According to r2SCAN on r2SCAN+rVV10 geometries, reacted atomic O (turned into CH3O (with CH3 from the slab, on Si)) on trimethylsilylated α-cristobalite SiO2(101) (2.4 OSiMe3/nm², 2.4 OH/nm²) (coverage 0.61 × 10¹⁴ cm⁻²) (remark: one of several forms of this termination; other products may be lower) has a ΔE_vac (adsorbate-covered minus adsorbate-free surface) of -0.19 eV.